Computed values

CaTl3 (space group Pm-3m, No. 221) was studied in r²SCAN+rVV10, where its ΔH_f equals -0.3 eV/atom.
Within r2SCAN meta-GGA, half-Heusler TaRuSb is found to have a ΔH_f of -0.5 eV/atom.
Within GGA-PBEsol, Cs3PtC2 (space group P-31m, No. 162) is found to have a ΔH_f of 0.0 eV/atom.
Within r2SCAN meta-GGA, Y3Au3Sb4 (space group I-43d, No. 220) is found to have a ΔH_f of -0.9 eV/atom.
Within r²SCAN+rVV10, NbI3Cl2 (space group Imm2, No. 44) is found to have a ΔH_f of -0.9 eV/atom.
CdSe (space group Fm-3m, No. 225) was studied in HSE06+D3, where its ΔH_f equals -0.6 eV/atom. In the lab, CdSe (P63mc) shows a formation enthalpy of -136.1 kJ/mol (298 K).
Within r2SCAN meta-GGA, RbNaNb2O6 (space group P4mm, No. 99) is found to have a ΔH_f of -2.7 eV/atom.
Within r²SCAN+rVV10, ordered K0.2Na0.8Cl (space group P63/mmc, No. 194) is found to have a ΔH_f of -2.2 eV/atom.